First-principles data

When Ta2VO6 (P-31m) is calculated with hybrid DFT (HSE06), the net magnetic moment is 0.33 μB per atom. We ran optB88-vdW on the Mo-Co compound MoCo3 (Pmmn) and found that its net magnetic moment is 0.32 μB per atom.